Computed values

At the ωB97X-D3(BJ) level, gaseous BMe2(SiMe3)⁻ (doublet, anion of: dimethyl(trimethylsilyl)borane) (remark: more diffuse functions might bind the anion more; the ion is at best metastable) shows a Hirshfeld charge on B of -0.15 e, a sum of Hirshfeld atomic charges within each CH3 ligand of -0.24 e, a Hirshfeld partial charge on SiMe3 of -0.38 e, a Hirshfeld spin on B of 0.50, a Hirshfeld ρs per Me ligand of 0.11 and a Hirshfeld spin population on the trimethylsilyl ligand of 0.28.
At the ωB97X-D3(BJ) level, gaseous BMe2(dmp)⁺ (doublet, cation of: (3-dimethylaminopropyl)dimethylborane) shows a Hirshfeld charge on B of 0.17 e, a sum of Hirshfeld atomic charges within each CH3 ligand of -0.01 e, a Hirshfeld charge on the 3-dimethylaminopropyl ligand of 0.84 e, a Hirshfeld spin on B of 0.13, a Hirshfeld ρs per Me ligand of 0.05 and a Hirshfeld spin population on the 3-dimethylaminopropyl ligand of 0.77.
According to ωB97X-D3(BJ), gaseous BMe3(PMe3) (name: trimethyl(trimethylphosphine)boron) has a Hirshfeld charge on B of -0.03 e, a sum of Hirshfeld atomic charges within each CH3 ligand of -0.14 e and a Hirshfeld charge on the trimethylphosphine ligand of 0.44 e.